Calculated properties

transition-state theory on rev-vdW-DF2//r²SCAN+rVV10 run on bare (0001) face of ruthenium, (2,4-dimethylpentadienyl)(ethylcyclopentadienyl)ruthenium adsorbed on a full inhibitor layer of butanal (bound by butanal → C4H7O* + ½ H2; 3.8 per nm²), less one molecule per cell,, 1.57 nm² periodic slab, gas held at 10 Pa (remark: not checked against measurements; with estimated vibrations) finished: log10 of the equilibrium site occupancy (fraction of sites) by the intact molecule at 250 °C, neglecting reactions = -10.0
transition-state theory on r²SCAN+rVV10 run on amorphous HfO₂ with 6.7 OH/nm², tetrakis(dimethylamido)hafnium adsorbed on a full inhibitor layer of pivalic acid (bound by tBuCOOH + OH* → C5H9O2* + H2O; 3.3 per nm²), less one molecule per cell,, 1.19 nm² periodic slab, gas held at 10 Pa (remark: not checked against measurements; one patch of a glass that a learned potential made; with estimated vibrations) finished: log10 of the equilibrium site occupancy (fraction of sites) by the intact molecule at 250 °C, neglecting reactions = -6.0
transition-state theory on r²SCAN+rVV10 run on amorphous SiO2 with 4.1 OH per nm², WF6 adsorbed on a full inhibitor layer of acetic acid (bound by AcOH + OH* → C2H3O2* + H2O; 3.4 per nm²), 1.45 nm² cell, gas at 10 Pa (remark: not checked against measurements; one patch of a glass that a learned potential made; the slab has a lower form; with estimated vibrations) finished: log10 of the equilibrium site occupancy (fraction of sites) by the intact molecule at 400 °C, neglecting reactions = -9.1
transition-state theory on optB88-vdW//r²SCAN+rVV10 run on bare (100) face of TiN, MoO2Cl2 adsorbed on a full inhibitor layer of hexafluoroacetylacetone (enol) (bound by Hhfac → C5HO2F6* + ½ H2; 2.8 per nm²), 1.78 nm² periodic slab, gas held at 10 Pa (remark: not checked against measurements; its electronic state is in doubt; with estimated vibrations) finished: log10 of the equilibrium site occupancy (fraction of sites) by the intact molecule at 400 °C, neglecting reactions = -10.0
transition-state theory on rev-vdW-DF2//r²SCAN+rVV10 run on bare (110) face of tungsten, MoOCl4 adsorbed on a full inhibitor layer of acetic acid (bound by AcOH → C2H3O2* + ½ H2; 7.4 per nm²), less one molecule per cell,, 1.48 nm² periodic slab, gas held at 10 Pa (remark: not checked against measurements; each molecule is taken to wait as the bound ion; the adsorbed precursor is ionized, so this holds only at about one per cell; with estimated vibrations) finished: log10 of the equilibrium site occupancy (fraction of sites) by the intact molecule at 400 °C, neglecting reactions = 0.0
transition-state theory on optB88-vdW//r²SCAN+rVV10 run on amorphous Si3N4 with 4.3 NH2 and 4.3 NH per nm², tetrakis(tert-butoxo)hafnium adsorbed on a full inhibitor layer of acetic acid (bound by AcOH + NH2* → C2H3O2* + NH3; 4.3 per nm²), less one molecule per cell,, 1.16 nm² cell, gas at 10 Pa (remark: not checked against measurements; crowded by its periodic images; one patch of a glass that a learned potential made; the slab has a lower form; with estimated vibrations) finished: log10 of the equilibrium site occupancy (fraction of sites) by the intact molecule at 250 °C, neglecting reactions = -6.1
transition-state theory on optB88-vdW//r²SCAN+rVV10 run on amorphous Al₂O₃ with 7.2 OH/nm², MoO2Cl2 adsorbed on a full inhibitor layer of iodoethane (bound by EtI + H* → C2H5* + HI; 4.5 per nm²), less one molecule per cell,, 1.11 nm² periodic slab, gas held at 10 Pa (remark: not checked against measurements; one patch of a glass that a learned potential made; the slab has a lower form; with estimated vibrations) finished: log10 of the equilibrium site occupancy (fraction of sites) by the intact molecule at 400 °C, neglecting reactions = -5.8
transition-state theory on r²SCAN+rVV10 run on bare (111) face of copper, tetrakis(dimethylamido)zirconium adsorbed, 0.88 nm² periodic slab, gas held at 10 Pa (remark: crowded by its periodic images) finished: log10 of the equilibrium site occupancy (fraction of sites) by the intact molecule at 250 °C, neglecting reactions = -0.1